Calculated properties

Y2ZnNi3 [R-3m]; HSE06; average DOS within approximately ±0.2 eV of the Fermi level: 0.449 states/eV per atom
tetragonal Cd₃S₂Te [I4̄m2]; TASK; calculated minimum direct band gap: 1.888 eV
hexagonal MoPdGa [P6̄m2]; r²SCAN+SOC; average volume per atom: 15 A^3/atom
tetragonal MgMnCo₄Au₂N₂ [I4/mmm]; r2SCAN; lowest optical-branch frequency at the BZ center (negative for an imaginary mode): 76.25 cm-1